formula; system; functional; mean Born effective charge of Ta [e]; mean Born effective charge of Hf [e]; mean Born effective charge of Sr [e]; mean Born effective charge of O [e]
monoclinic (P21/c) HfO2 with Sr on 3.12% of the cation sites and Ta on 6.25% of the cation sites; stress-free, one quasi-random Hf29Ta2SrO64 cell; r2SCAN+rVV10; 6.18; 5.16; 2.60; -2.57